HSE06 gives Cu on Cd's site in zinc-blende CdTe in F-43m a nearest-neighbour distance d_NN of Cu (neighbour: Te), charge -1 of 2.61 Å and a copper displacement from the lattice site in the -1 charge state of 0.03 Å.